DFT results

glassy ZnO–SiO2–SnO2–In2O3 (37.6 mol% ZnO, 31.2 mol% SiO2, 23.7 mol% SnO2, 7.5 mol% In2O3) was studied in r2SCAN+rVV10 (remark: a learned potential made the glass), where its density equals 5.029 g/cm³, its Young's modulus equals 90.7 GPa, its mean coordination of the cations equals 4.75, its mean bond length equals 1.951 Å and its formation energy equals -2.10 eV/atom.
melt-quenched amorphous Fe67B33 (at.%) was studied in r²SCAN (remark: a learned potential made the glass), where its density equals 7.070 g/cm³, its mean coordination equals 11.8, its mean bond length equals 2.386 Å and its formation energy equals -0.0296 eV/atom.
glassy Te90As10 was studied in r2SCAN+rVV10 (remark: a learned potential made the glass), where its density equals 5.656 g/cm³, its Young's modulus equals 19.0 GPa and its formation energy equals 0.127 eV/atom.
Within r²SCAN, amorphous Co75Nb13Si12 (remark: a learned potential made the glass) is found to have a density of 8.373 g/cm³, a mean coordination of 12.4, a mean bond length of 2.561 Å and a formation energy of -0.0353 eV/atom.
amorphous Ga20In20Te60 was studied in r2SCAN+rVV10 (remark: a learned potential made the glass), where its density equals 5.559 g/cm³, its Young's modulus equals 28.8 GPa, its mean coordination equals 3.30, its mean bond length equals 2.775 Å and its formation energy equals -0.311 eV/atom.
Within r2SCAN+rVV10, glassy HfO2–Ta2O5–ZrO2 (69.9 mol% HfO2, 22.7 mol% Ta2O5, 7.4 mol% ZrO2) (remark: a learned potential made the glass) is found to have a density of 8.429 g/cm³, a Young's modulus of 114 GPa, a mean coordination of the cations of 6.13, a mean bond length of 2.060 Å and a formation energy of -3.42 eV/atom.
glassy ZrO2–HfO2–La2O3–SiO2 (59.9 mol% ZrO2, 24.6 mol% HfO2, 7 mol% La2O3, 8.6 mol% SiO2) was studied in r2SCAN+rVV10 (remark: a learned potential made the glass), where its density equals 6.231 g/cm³, its Young's modulus equals 128 GPa, its mean coordination of the cations equals 6.27, its mean bond length equals 2.150 Å and its formation energy equals -3.64 eV/atom.
glassy ZnO–SnO2–In2O3–Ga2O3 (38.5 mol% ZnO, 37.3 mol% SnO2, 18 mol% In2O3, 6.2 mol% Ga2O3) was studied in r2SCAN+rVV10 (remark: a learned potential made the glass), where its density equals 6.387 g/cm³, its Young's modulus equals 112 GPa, its mean coordination of the cations equals 5.29, its mean bond length equals 2.068 Å and its formation energy equals -1.74 eV/atom.
Within r2SCAN+rVV10, glassy GeO2-SiO2 (molar ratio 81:19) (remark: a learned potential made the glass) is found to have a density of 3.439 g/cm³, a Young's modulus of 50.2 GPa, a mean coordination of the cations of 4.06, a mean bond length of 1.728 Å and a formation energy of -1.94 eV/atom.
glassy Si0.67Zr0.17Al0.09Mg0.07O1.19N0.46 was studied in r2SCAN+rVV10 (remark: a learned potential made the glass), where its density equals 3.231 g/cm³, its Young's modulus equals 120 GPa, its mean coordination of the cations equals 4.40, its mean bond length equals 1.817 Å and its formation energy equals -2.50 eV/atom.
glassy Si0.55La0.26Zr0.19O1.03N0.56 was studied in r2SCAN+rVV10 (remark: a learned potential made the glass), where its density equals 4.369 g/cm³, its Young's modulus equals 105 GPa, its mean coordination of the cations equals 5.13, its mean bond length equals 2.094 Å and its formation energy equals -2.62 eV/atom.
Within r2SCAN+rVV10, glassy ZrO2–HfO2–La2O3 (62.7 mol% ZrO2, 29.2 mol% HfO2, 8.1 mol% La2O3) (remark: a learned potential made the glass) is found to have a density of 6.694 g/cm³, a Young's modulus of 128 GPa, a mean coordination of the cations of 6.60, a mean bond length of 2.181 Å and a formation energy of -3.71 eV/atom.
Within r2SCAN+rVV10, glassy ZnO–Ga2O3–WO3 (56.3 mol% ZnO, 19.8 mol% Ga2O3, 24 mol% WO3) (remark: a learned potential made the glass) is found to have a density of 5.525 g/cm³, a Young's modulus of 68.3 GPa, a mean coordination of the cations of 4.42, a mean bond length of 1.917 Å and a formation energy of -1.90 eV/atom.
glassy Ca0.4Si0.4Al0.2O0.95N0.37 was studied in r2SCAN+rVV10 (remark: a learned potential made the glass), where its density equals 2.923 g/cm³, its Young's modulus equals 98.9 GPa, its mean coordination of the cations equals 4.87, its mean bond length equals 2.078 Å and its formation energy equals -2.66 eV/atom.
glassy HfO2–MgO–Nb2O5 (73.8 mol% HfO2, 23.6 mol% MgO, 2.6 mol% Nb2O5) was studied in r2SCAN+rVV10 (remark: a learned potential made the glass), where its density equals 8.127 g/cm³, its Young's modulus equals 139 GPa, its mean coordination of the cations equals 5.98, its mean bond length equals 2.082 Å and its formation energy equals -3.54 eV/atom.
Within r2SCAN+rVV10, glassy Al0.73La0.27O0.88N0.41 (remark: a learned potential made the glass) is found to have a density of 4.275 g/cm³, a Young's modulus of 124 GPa, a mean coordination of the cations of 4.83, a mean bond length of 2.096 Å and a formation energy of -2.70 eV/atom.
amorphous Ge31As27Te34.4Se7.6 was studied in a learned potential, where its density equals 5.019 g/cm³, its number density equals 32.62 atoms/nm³ and its mean coordination equals 2.96.
Within r2SCAN+rVV10, glassy SiO2–La2O3–Al2O3 (68.4 mol% SiO2, 23 mol% La2O3, 8.6 mol% Al2O3) (remark: a learned potential made the glass) is found to have a density of 4.113 g/cm³, a Young's modulus of 79.1 GPa, a mean coordination of the cations of 5.20, a mean bond length of 2.090 Å and a formation energy of -3.32 eV/atom.
Within r2SCAN+rVV10, amorphous Ta61Hf39 oxide (remark: a learned potential made the glass) is found to have a density of 8.014 g/cm³, a Young's modulus of 109 GPa, a mean coordination of the cations of 5.90, a mean bond length of 2.020 Å and a formation energy of -3.26 eV/atom.
Within r2SCAN+rVV10, glassy Si0.51Al0.49O1.6N0.1 (remark: a learned potential made the glass) is found to have a density of 2.648 g/cm³, a Young's modulus of 104 GPa, a mean coordination of the cations of 4.14, a mean bond length of 1.718 Å and a formation energy of -2.90 eV/atom.
glassy Al0.72Zr0.22Hf0.06O0.87N0.51 was studied in r2SCAN+rVV10 (remark: a learned potential made the glass), where its density equals 4.214 g/cm³, its Young's modulus equals 163 GPa, its mean coordination of the cations equals 4.71, its mean bond length equals 1.944 Å and its formation energy equals -2.57 eV/atom.
glassy Ga14Ge11.5As24Se50.5 (at.%) was studied in a learned potential, where its density equals 4.513 g/cm³, its number density equals 35.77 atoms/nm³ and its mean coordination equals 2.88.
glassy Sb30Te47Se23 (at.%) was studied in r2SCAN+rVV10 (remark: a learned potential made the glass), where its density equals 5.645 g/cm³, its Young's modulus equals 20.2 GPa, its mean coordination equals 2.54, its mean bond length equals 2.797 Å and its formation energy equals -0.0410 eV/atom.
Within r2SCAN+rVV10, amorphous Si61Ca20La19 oxide (remark: a learned potential made the glass) is found to have a density of 3.440 g/cm³, a Young's modulus of 68.9 GPa, a mean coordination of the cations of 5.05, a mean bond length of 2.057 Å and a formation energy of -3.23 eV/atom.
Within r2SCAN+rVV10, glassy PbO–La2O3–TeO2 (50.3 mol% PbO, 17 mol% La2O3, 32.7 mol% TeO2) (remark: a learned potential made the glass) is found to have a density of 6.536 g/cm³, a Young's modulus of 35.2 GPa, a mean coordination of the cations of 4.83, a mean bond length of 2.317 Å and a formation energy of -1.96 eV/atom.
Within r2SCAN+rVV10, glassy SiON0.67 (remark: a learned potential made the glass) is found to have a density of 2.741 g/cm³, a Young's modulus of 153 GPa, a mean coordination of the cations of 4.00, a mean bond length of 1.681 Å and a formation energy of -2.11 eV/atom.
Within r2SCAN+rVV10, glassy HfO2–Ga2O3 (82.4 mol% HfO2, 17.6 mol% Ga2O3) (remark: a learned potential made the glass) is found to have a density of 8.323 g/cm³, a Young's modulus of 129 GPa, a mean coordination of the cations of 5.83, a mean bond length of 2.053 Å and a formation energy of -3.25 eV/atom.
Within r2SCAN+rVV10, glassy HfO2–Ta2O5–Al2O3 (75.8 mol% HfO2, 16.1 mol% Ta2O5, 8.1 mol% Al2O3) (remark: a learned potential made the glass) is found to have a density of 8.637 g/cm³, a Young's modulus of 138 GPa, a mean coordination of the cations of 6.14, a mean bond length of 2.049 Å and a formation energy of -3.47 eV/atom.
glassy La2O3–Al2O3–TeO2 (19.1 mol% La2O3, 4.3 mol% Al2O3, 76.5 mol% TeO2) was studied in r2SCAN+rVV10 (remark: a learned potential made the glass), where its density equals 5.530 g/cm³, its Young's modulus equals 48.7 GPa, its mean coordination of the cations equals 5.01, its mean bond length equals 2.204 Å and its formation energy equals -2.05 eV/atom.
Within r²SCAN, amorphous Ni63Y24Nb13 (remark: a learned potential made the glass) is found to have a density of 7.393 g/cm³, a mean bond length of 2.789 Å and a formation energy of -0.206 eV/atom.
glassy Bi2O3–Nb2O5–Ta2O5–TiO2 (65.4 mol% Bi2O3, 13.1 mol% Nb2O5, 8.4 mol% Ta2O5, 13.1 mol% TiO2) was studied in r2SCAN+rVV10 (remark: a learned potential made the glass), where its density equals 7.756 g/cm³, its Young's modulus equals 53.5 GPa, its mean coordination of the cations equals 5.45, its mean bond length equals 2.199 Å and its formation energy equals -1.96 eV/atom.
melt-quenched amorphous Fe69Zr9B22 (at.%) was studied in r²SCAN (remark: a learned potential made the glass), where its density equals 7.180 g/cm³, its mean coordination equals 11.9, its mean bond length equals 2.517 Å and its formation energy equals -0.0247 eV/atom.